elementary step BBB* + * → B2* + B* on Ir(211)
functional: harmonic transition-state theory on r²SCAN+rVV10//rev-vdW-DF2
remark: the same calculation in rev-vdW-DF2 missed its lab check on barriers; the saddle has no imaginary mode on a rigid slab; the surface itself rearranges; the barrier may be too low, as DFT didn't follow the whole path
log10 of the forward rate constant in s⁻¹ (200 °C): 10.0
log10 of the forward rate constant in s⁻¹ (300 °C): 10.5
log10 of the forward rate constant in s⁻¹ (400 °C): 10.8
log10 of the backward rate constant in s⁻¹ (300 °C, per site at unit coverages): 1.3